aqueous-phase ligand exchange [Mg(H₂O)₆]²⁺ + H₃SiO₄⁻ → [Mg(H₃SiO₄)(H₂O)₅]⁺ + H₂O, ligand, in any protonation state: silicate by ωB97M-V/SMD//B3LYP-D4 with 12 explicit outer waters (remark: this method missed its lab check; the method's mean absolute error on like measurements is 1.8 log units) -> log₁₀ K_bind (25 °C) 2.5, standard Gibbs free energy of reaction at 25 °C -14.2 kJ/mol
formation of [Cu(C₃H₃NS)(H₂O)₃]⁺ from [Cu(H₂O)₄]⁺ and C₃H₃NS in aqueous solution with release of H₂O, ligand, in any protonation state: thiazole by ωB97M-V/C-PCM//B3LYP-D4 with no outer waters (remark: the same calculation in ωB97M-V/SMD missed its lab check) -> log₁₀ K_bind (25 °C) 3.6
[Y(H₂O)₈]³⁺(aq) + C₄H₄O₆²⁻(aq) ⇌ [Y(C₄H₄O₆)(H₂O)₅]⁺(aq) + 3 H₂O, ligand, in any protonation state: L-tartrate by r²SCAN-D4/SMD//B3LYP-D4 with no outer waters (remark: the same calculation in ωB97M-V/SMD missed its lab check; the method's mean absolute error on like measurements is 8.8 log units) -> log₁₀ K_bind (25 °C) 11.8
the aqueous equilibrium [CdF2(H2O)4] + F⁻ ⇌ [CdF3(H2O)3]⁻ + H2O by PBE0-D3(BJ)/SMD//B3LYP-D4 with 12 explicit outer waters (remark: the same calculation in ωB97M-V/SMD missed its lab check; the method's mean absolute error on like measurements is 2.2 log units) -> log₁₀ K_bind (25 °C) 1.9
aqueous equilibrium [Ce(H2O)9]⁴⁺ + C2H6O7P2²⁻ ⇌ [Ce(C2H6O7P2)(H2O)7]²⁺ + 2 H2O, ligand, in any protonation state: 1-hydroxyethane-1,1-diphosphonate by LC-ωPBE-D3(BJ)/SMD//B3LYP-D4 with no outer waters (remark: the same calculation in ωB97M-V/SMD missed its lab check; the method's mean absolute error on like measurements is 8.8 log units) -> log₁₀ K_bind (25 °C) 30.2
the aqueous equilibrium [In(H2O)6]³⁺ + C4H4O4²⁻ ⇌ [In(C4H4O4)(H2O)5]⁺ + H2O, ligand, in any protonation state: succinate by r²SCAN-D4/SMD//B3LYP-D4 with 12 explicit outer waters (remark: the same calculation in ωB97M-V/SMD missed its lab check; the method's mean absolute error on like measurements is 1.9 log units) -> log₁₀ K_bind (25 °C) 9.0
the aqueous equilibrium [Zn(NH3)4]²⁺ + NH3 ⇌ [Zn(NH3)5]²⁺ by ωB97M-V/SMD//B3LYP-D4 with 12 explicit outer waters (remark: this method missed its lab check; the method's mean absolute error on like measurements is 1.8 log units) -> log₁₀ K_bind (25 °C) 1.2, standard Gibbs free energy of reaction at 25 °C -7.1 kJ/mol
reaction [Bi(H₂O)₈]³⁺ + HO₂⁻ ⇌ [Bi(H₂O₂)(OH)(H₂O)₄]²⁺ + 3 H₂O in aqueous solution, ligand, in any protonation state: peroxide by r²SCAN-D4/SMD//B3LYP-D4 with 12 explicit outer waters (remark: the same calculation in ωB97M-V/SMD missed its lab check; the method's mean absolute error on like measurements is 1.9 log units) -> log₁₀ K_bind (25 °C) 5.6
the aqueous equilibrium [Zn(HO2)(H2O)5]⁺ + HO2⁻ ⇌ [Zn(HO2)2(H2O)3] + 2 H2O, ligand, in any protonation state: peroxide by PBE0-D3(BJ)/SMD//B3LYP-D4 with no outer waters (remark: the same calculation in ωB97M-V/SMD missed its lab check; the method's mean absolute error on like measurements is 8.8 log units) -> log₁₀ K_bind (25 °C) 10.5
reaction of [Y(H₂O)₈]³⁺ with NO₃⁻ in water to give [Y(NO₃)(H₂O)₇]²⁺ and H₂O, ligand, in any protonation state: nitrate by ωB97M-V/SMD//B3LYP-D4 with 12 explicit outer waters (remark: this method missed its lab check; the method's mean absolute error on like measurements is 1.8 log units) -> log₁₀ K_bind (25 °C) 3.2, standard Gibbs free energy of reaction at 25 °C -18.2 kJ/mol
the aqueous equilibrium [Co(H2O)6]²⁺ + C2H3O2⁻ ⇌ [Co(C2H3O2)(H2O)5]⁺ + H2O, ligand, in any protonation state: acetate by ωB97M-V/C-PCM//B3LYP-D4 with no outer waters (remark: the same calculation in ωB97M-V/SMD missed its lab check) -> log₁₀ K_bind (25 °C) 12.3
the aqueous equilibrium [Mn(H2O)6]²⁺ + C4H4O6²⁻ ⇌ [Mn(C4H4O6)(H2O)3] + 3 H2O, ligand, in any protonation state: L-tartrate by ωB97M-V/SMD//B3LYP-D4 with no outer waters (remark: this method missed its lab check; the method's mean absolute error on like measurements is 8.1 log units) -> log₁₀ K_bind (25 °C) 9.9, standard Gibbs free energy of reaction at 25 °C -56.7 kJ/mol
aqueous equilibrium [La(H2O)9]³⁺ + C2H4O7P2⁴⁻ ⇌ [La(C2H4O7P2)(H2O)5]⁻ + 4 H2O, ligand, in any protonation state: 1-hydroxyethane-1,1-diphosphonate by r²SCAN-D4/SMD//B3LYP-D4 with 12 explicit outer waters (remark: the same calculation in ωB97M-V/SMD missed its lab check; the method's mean absolute error on like measurements is 1.9 log units) -> log₁₀ K_bind (25 °C) 13.6
the aqueous equilibrium [InF(H2O)5]²⁺ + F⁻ ⇌ [InF2(H2O)4]⁺ + H2O by ωB97M-V/SMD//B3LYP-D4 with 12 explicit outer waters plus a DLPNO-CCSD(T) correction found without them (remark: the same calculation in ωB97M-V/SMD missed its lab check; the method's mean absolute error on like measurements is 2.3 log units) -> log₁₀ K_bind (25 °C) 6.1
reaction [Ti(H₂O)₆]³⁺ + Cl⁻ ⇌ [TiCl(H₂O)₅]²⁺ + H₂O in aqueous solution by r²SCAN-D4/SMD//B3LYP-D4 with 12 explicit outer waters (remark: the same calculation in ωB97M-V/SMD missed its lab check; the method's mean absolute error on like measurements is 1.9 log units) -> log₁₀ K_bind (25 °C) -3.0
the aqueous equilibrium [Co(H2O)6]²⁺ + CH4N2O ⇌ [Co(CH4N2O)(H2O)5]²⁺ + H2O, ligand, in any protonation state: urea by PBE0-D3(BJ)/SMD//B3LYP-D4 with 12 explicit outer waters (remark: the same calculation in ωB97M-V/SMD missed its lab check; the method's mean absolute error on like measurements is 2.2 log units; a structure keeps a stray imaginary mode) -> log₁₀ K_bind (25 °C) 1.3
[Fe(NH₂OH)(H₂O)₅]³⁺(aq) + NH₂OH(aq) ⇌ [Fe(NH₂OH)₂(H₂O)₄]³⁺(aq) + H₂O, ligand, in any protonation state: hydroxylamine by r²SCAN-D4/SMD//B3LYP-D4 with 12 explicit outer waters (remark: the same calculation in ωB97M-V/SMD missed its lab check; the method's mean absolute error on like measurements is 1.9 log units) -> log₁₀ K_bind (25 °C) 3.0
reaction [In(H₂O)₆]³⁺ + C₅HF₆O₂⁻ ⇌ [In(C₅HF₆O₂)(H₂O)₄]²⁺ + 2 H₂O in aqueous solution, ligand, in any protonation state: hexafluoroacetylacetonate by ωB97M-V/SMD//B3LYP-D4 with 12 explicit outer waters (remark: this method missed its lab check; the method's mean absolute error on like measurements is 1.8 log units) -> log₁₀ K_bind (25 °C) 4.3, standard Gibbs free energy of reaction at 25 °C -24.8 kJ/mol
the aqueous equilibrium [Ru(H2O)6]³⁺ + C3H4N2 ⇌ [Ru(C3H4N2)(H2O)5]³⁺ + H2O, ligand, in any protonation state: imidazole by LC-ωPBE-D3(BJ)/SMD//B3LYP-D4 with no outer waters (remark: the same calculation in ωB97M-V/SMD missed its lab check; the method's mean absolute error on like measurements is 8.8 log units) -> log₁₀ K_bind (25 °C) 13.1
the aqueous equilibrium [CdCl3(H2O)3]⁻ + Cl⁻ ⇌ [CdCl4]²⁻ + 3 H2O by r²SCAN-D4/SMD//B3LYP-D4 with no outer waters (remark: the same calculation in ωB97M-V/SMD missed its lab check; the method's mean absolute error on like measurements is 8.8 log units) -> log₁₀ K_bind (25 °C) 9.5
aqueous-phase ligand exchange [Pt(H₂O)₄]²⁺ + C₃H₃N₂⁻ → [Pt(C₃H₄N₂)(OH)(H₂O)₂]⁺ + H₂O, ligand, in any protonation state: pyrazole by ωB97M-V/SMD//B3LYP-D4 with 12 explicit outer waters plus a DLPNO-CCSD(T) correction found without them (remark: the same calculation in ωB97M-V/SMD missed its lab check; the method's mean absolute error on like measurements is 2.3 log units) -> log₁₀ K_bind (25 °C) 22.0
reaction of the [Cu(H₂O)₄]⁺ cation with the C₅H₇NO₄²⁻ dianion in water to produce [Cu(C₅H₇NO₄)(H₂O)]⁻ plus 3 H₂O, ligand, in any protonation state: L-glutamate by PBE0-D3(BJ)/SMD//B3LYP-D4 with no outer waters (remark: the same calculation in ωB97M-V/SMD missed its lab check; the method's mean absolute error on like measurements is 8.8 log units) -> log₁₀ K_bind (25 °C) 14.8
[In(H₂O)₆]³⁺(aq) + C₃H₄N₂(aq) ⇌ [In(C₃H₄N₂)(H₂O)₅]³⁺(aq) + H₂O, ligand, in any protonation state: pyrazole by r²SCAN-D4/SMD//B3LYP-D4 with 12 explicit outer waters (remark: the same calculation in ωB97M-V/SMD missed its lab check; the method's mean absolute error on like measurements is 1.9 log units) -> log₁₀ K_bind (25 °C) 1.8
reaction [Pb(H₂O)₆]²⁺ + C₂H₄NO₂⁻ ⇌ [Pb(C₂H₄NO₂)(H₂O)₃]⁺ + 3 H₂O in aqueous solution, ligand, in any protonation state: glycinate by r²SCAN-D4/SMD//B3LYP-D4 with no outer waters (remark: the same calculation in ωB97M-V/SMD missed its lab check; the method's mean absolute error on like measurements is 8.8 log units) -> log₁₀ K_bind (25 °C) 12.2
the aqueous equilibrium [Zn(H2O)6]²⁺ + C2H3O3⁻ ⇌ [Zn(C2H3O3)(H2O)4]⁺ + 2 H2O, ligand, in any protonation state: glycolate by ωB97M-V/SMD//B3LYP-D4 with 12 explicit outer waters plus a DLPNO-CCSD(T) correction found without them (remark: the same calculation in ωB97M-V/SMD missed its lab check; the method's mean absolute error on like measurements is 2.3 log units) -> log₁₀ K_bind (25 °C) 7.2
aqueous-phase ligand exchange [Ni(H₂O)₆]²⁺ + CH₂N₅⁻ → [Ni(CH₂N₅)(H₂O)₅]⁺ + H₂O, ligand, in any protonation state: 5-aminotetrazolate by PBE0-D3(BJ)/SMD//B3LYP-D4 with 12 explicit outer waters (remark: the same calculation in ωB97M-V/SMD missed its lab check; the method's mean absolute error on like measurements is 2.2 log units) -> log₁₀ K_bind (25 °C) 4.6
[Y(H₂O)₈]³⁺(aq) + NH₂OH(aq) ⇌ [Y(NH₂OH)(H₂O)₇]³⁺(aq) + H₂O, ligand, in any protonation state: hydroxylamine by DLPNO-CCSD(T)/CBS//B3LYP-D4 plus ωB97M-V/SMD solvation with no outer waters (remark: the same calculation in ωB97M-V/SMD missed its lab check; the method's mean absolute error on like measurements is 9.5 log units) -> log₁₀ K_bind (25 °C) 0.2
aqueous complex formation ([Zn(NH₃)₅]^2+ + NH₃ = [Zn(NH₃)₆]^2+) by PBE0-D3(BJ)/SMD//B3LYP-D4 with no outer waters (remark: the same calculation in ωB97M-V/SMD missed its lab check; the method's mean absolute error on like measurements is 8.8 log units) -> log₁₀ K_bind (25 °C) -1.4
reaction [Cd(H₂O)₇]²⁺ + C₆H₅O₇³⁻ ⇌ [Cd(C₆H₅O₇)(H₂O)₅]⁻ + 2 H₂O in aqueous solution, ligand, in any protonation state: citrate by ωB97M-V/C-PCM//B3LYP-D4 with no outer waters (remark: the same calculation in ωB97M-V/SMD missed its lab check) -> log₁₀ K_bind (25 °C) 24.9
formation of [Pd(C₂H₇NO)(H₂O)₂]²⁺ from [Pd(H₂O)₄]²⁺ and C₂H₇NO with release of 2 H₂O in aqueous solution, ligand, in any protonation state: ethanolamine by ωB97M-V/SMD//B3LYP-D4 with no outer waters (remark: this method missed its lab check; the method's mean absolute error on like measurements is 8.1 log units) -> log₁₀ K_bind (25 °C) 17.1, standard Gibbs free energy of reaction at 25 °C -97.5 kJ/mol
reaction [Zn(H₃SiO₄)(H₂O)₅]⁺ + H₃SiO₄⁻ ⇌ [Zn(H₃SiO₄)₂(H₂O)₃] + 2 H₂O in aqueous solution, ligand, in any protonation state: silicate by ωB97M-V/SMD//B3LYP-D4 with no outer waters (remark: this method missed its lab check; the method's mean absolute error on like measurements is 8.1 log units) -> log₁₀ K_bind (25 °C) 8.9, standard Gibbs free energy of reaction at 25 °C -50.7 kJ/mol
aqueous-phase ligand exchange [Pt(H₂O)₄]²⁺ + C₂H₃O₂⁻ → [Pt(C₂H₃O₂)(H₂O)₃]⁺ + H₂O, ligand, in any protonation state: acetate by LC-ωPBE-D3(BJ)/SMD//B3LYP-D4 with no outer waters (remark: the same calculation in ωB97M-V/SMD missed its lab check; the method's mean absolute error on like measurements is 8.8 log units) -> log₁₀ K_bind (25 °C) 15.5